Computed values

ZnTh2N2 (space group I4/mmm)
functional: DFT-r2SCAN
density: 8.71 g/cm³
energy above competing phases: 76 meV/atom
cohesive energy: 5.93 eV/atom
states at Fermi level: 0.26 per eV per atom

CuGaCl4 (space group P-43n)
functional: DFT-r2SCAN
density: 2.36 g/cm³
energy above competing phases: 11 meV/atom
cohesive energy: 3.09 eV/atom